Computed values

Compound; Space group; Theory; Remark; Formation energy referenced to the C2/m phases of Pb5SeTe4 and Sn5SeTe4 [meV/atom]
Sn4PbSeTe4; Cm; GAM; doubtful: it relaxed to a cell whose proportions differ from the given one's by over 8%; -42.65
Sn3Pb2SeTe4; C2/m, #12; revPBE0; -; 3.619